Computed values

crystal	symmetry	case	functional	V/N [Å³/atom]
TiAlCo4	F-43m	-	DFT (PBEsol)	11.6
Zr2Ta2SiGe	Imma	under biaxial strain of -1% in the (001) plane	DFT (r2SCAN)	18.1
Ti2GaAl3	R-3m	-	DFT (r2SCAN)	15.6
ScAl4N5	I-4m2	-1.5% axial strain in the [100] direction	DFT (PBEsol)	11.1
SnSi5	I-4m2	at 1.5 GPa	BEEF-vdW	22.3
Ga4AlN3As2	Imm2	-	DFT (PBEsol)	14.7
KHS	P21/m	+2.4% biaxial strain in the (001) plane	r2SCAN+D3(BJ)	23.3
FeRh3Al2	P4/mmm	-1.5% axial strain in the [100] direction	HISS	13.1